{"compound": "Bi4 O11 Ta2", "space_group": "P-1", "system": "Cd_Bi defect (site 3 of 4), site fraction 1/8", "method": "GW (G0W0@r²SCAN)", "computed widest gap near the Fermi level [eV]": 2.206, "computed gap between filled and empty levels [eV]": 1.065}